Computed values

formula; space group; functional; max. atomic spin moment m_s [μB]
Sr11LuO24; Amm2; vdW-DF-cx; 0.405
rhombohedral NaErO2; R-3m, rhombohedral; AM05+U; 2.940